First-principles data

Formula  Symmetry  Case  Method  Remark  Result
Sb$_{2}$SeTe$_{2}$  C2/m  2D slab, number of layers: 1  LDA  doubtful  orientationally averaged effective hole mass (harmonic average) 0.239 m0
LaInZnSe3  P21/m  -  AM05  -  orientationally averaged effective hole mass (harmonic average) 0.441 m0
AgAlSiTeSe3  P1  -  GGA-PBEsol  doubtful  orientationally averaged effective hole mass (harmonic average) 1.280 m0
NiCl$_{2}$  P6$_{3}$mc  2D slab, 2 ML  r²SCAN+rVV10  -  orientationally averaged effective hole mass (harmonic average) 0.822 m0; max. atomic spin moment m$_{s}$ 1.595 μB
TaAsO$_{5}$  P4/n  -  OFR2  doubtful  orientationally averaged effective hole mass (harmonic average) 2.688 m0
HfS$_{2}$Cl$_{2}$  C2/m  -  v2-sregTM  doubtful  orientationally averaged effective hole mass (harmonic average) 2.272 m0
NiMnS$_{2}$O$_{8}$  P-3m1  -  HSEsol  doubtful  orientationally averaged effective hole mass (harmonic average) 1.750 m0
MoWS$_{2}$Se$_{2}$  C2/m  -  r²SCAN+D3(BJ)  -  orientationally averaged effective hole mass (harmonic average) 0.873 m0
ordered Mo$_{0.75}$W$_{0.25}$O$_{3}$  Cm  -  r²SCAN+rVV10  doubtful  orientationally averaged effective hole mass (harmonic average) 1.701 m0
ZnHgSSe  Cm  -  vdW-DF-C09  doubtful: the gap is so narrow that the bands may be inverted  orientationally averaged effective hole mass (harmonic average) 0.103 m0
Zn$_{3}$BeS$_{4}$  P-43m  -  OFR2  -  orientationally averaged effective hole mass (harmonic average) 0.472 m0
SnCd$_{2}$S$_{4}$  I-42m  -  GGA-PBEsol  -  orientationally averaged effective hole mass (harmonic average) 0.441 m0
ordered AuBr$_{0.5}$I$_{0.5}$  P4$_{2}$cm  2D slab, 4 ML  r²SCAN  -  orientationally averaged effective hole mass (harmonic average) 0.421 m0
CdSiSb2  I-42d  -  GGA-PBEsol  doubtful: the gap is so narrow that the bands may be inverted  orientationally averaged effective hole mass (harmonic average) 0.045 m0
Zn3SSeTe  Imm2, no. 44  -  GGA-PBEsol  -  orientationally averaged effective hole mass (harmonic average) 0.231 m0; G$_{VRH}$ 28.29 GPa; Young's modulus (Voigt–Reuss–Hill average) 73.84 GPa; ν$_{VRH}$ 0.305; longitudinal wave velocity of the polycrystalline aggregate 4.394 km/s
Ge$_{2}$ZrF$_{8}$  C2/m  2D slab, 2 ML  HISS  doubtful  orientationally averaged effective hole mass (harmonic average) 1.680 m0